Computed values

| Compound | Symmetry | Functional | Polycrystalline longitudinal sound velocity [km s⁻¹] | Transverse wave speed c<sub>T</sub> in a polycrystalline solid [km s⁻¹] | Θ<sub>D</sub> (elastic) [K] |
|---|---|---|---|---|---|
| Ba<sub>3</sub>GeO<sub>5</sub> | P-43m | rigid-ion Morse (force field) | 4.168 | 2.202 | 270.4 |